| crystal | space group | system | theory | remark | electron affinity χ [eV] | experimental value |
|---|---|---|---|---|---|---|
| HfS3 | No. 11 | 2D sheet, N = 2 layers | vdW-DF2 | - | 5.06 | - |
| Sn3Si | R3m | (11-20) surface, 4.5 Å film, hydrogen-capped | PBE | - | 3.45 | - |
| rock-salt LiCl | Fm-3m | (110) surface, 7.2 Å film | PBE+D3 | - | 1.72 | - |
| ordered Al0.5Ga0.5P(11-20) surface | No. 156 | 5.8 Å thick film | PBEsol | - | 4.54 | - |
| B2CS(11-20) surface | No. 160 | 7.2 Å thick film | PBEsol | - | 4.28 | - |
| Ga2AsP | Cm | (010) surface, 5.9 Å film | PBEsol | - | 4.59 | - |
| ZrSiO4 | - | (110) film, about 9 Å thick, with Se for the outermost O | LDA | - | 4.41 | - |
| Mo4SeS3Te4 | - | molybdenum-site tungsten (WMo) (next to 2 S, 1 Se and 3 Te) in a sheet, 1/16 substitution | PBEsol | doubtful | 4.59 | - |
| Na3Li3Bi2 | P-6m2 | (11-20) surface, 10.4 Å film | PBE | - | 3.14 | - |
| HfZrS3Te | No. 8 | 2D sheet, N = 2 layers | r²SCAN+D3(BJ) | doubtful | 5.09 | - |
| ZnS(001) surface | No. 136 | 15.2 Å thick film | PBE | - | 3.64 | ZnS (zincblende, F-43m): electron affinity = 3.9 eV |
| ordered Si0.5Ge0.5O2(100) surface | No. 65 | 6.1 Å thick film | revPBE | - | 4.96 | - |
| ScIn2N3(100) surface | No. 36 | 16.0 Å thick film | PBE | - | 4.26 | - |
| SnGeBi4Se8 | No. 8 | 2D sheet, 1-layer-thick film | r²SCAN+D3(BJ) | doubtful: the k-points may have missed a band edge, or a crossing of bands | 5.73 | - |
| ZnO | F-43m | (110) surface, 9.7 Å film | HSE06@PBE | - | 4.72 | ZnO (P63mc): electron affinity = 4.5 eV |
| KF | Fm-3m | (001) surface, 21.2 Å film | PBEsol | - | 0.68 | - |